trigonal Ga4TeSeS2 [P3m1, no. 156], +1.6% biaxial strain parallel to (0001), zero out-of-plane strain by PBE+D3(BJ) (remark: doubtful: the gap is so narrow that the bands may be inverted) → hole effective mass mh* harmonically averaged over directions 0.251 m0
monoclinic Sc2In2AlN5 [C2/m, no. 12] by DFT (PBE) (remark: doubtful) → hole effective mass mh* harmonically averaged over directions 0.755 m0